Simulation summary

reaction SiH3N(CH3)2* → N(CH3)2* + SiH3* on Si-terminated tetragonal MoSi2(112) precovered with 4.0 N(CH3)2 per nm², lateral cell area: 1.24 nm² / rev-vdW-DF2 (remark: the surface itself rearranges; DFT didn't follow the whole path) / dTS(N-Si), breaking bond: 1.99 Å / rigid-slab imaginary frequency at the first-order saddle point, given as a positive number: 101 cm-1 / net adsorbate charge at the transition state from Bader analysis: -0.61 e / ZPE correction to Ea,fwd: -0.03 eV